{"formula": "BaBi2O4", "sg": "C2/m", "xc": "GGA-PBEsol", "calculated band gap [eV]": 1.44}
{"formula": "MgCs2GeCl6", "sg": "Fm-3m", "xc": "r²SCAN", "remark": "without LO-TO splitting", "top optical phonon [cm-1]": 270}
{"formula": "PdMnO2", "sg": "R-3m", "case": "on the lattice of PdCoO2", "xc": "r²SCAN", "lowest optical phonon at the zone centre (negative if imaginary) [cm⁻¹]": 130.9}
{"formula": "SnY2Se", "sg": "R-3m", "xc": "r²SCAN", "energy of formation [eV/atom]": -1.47}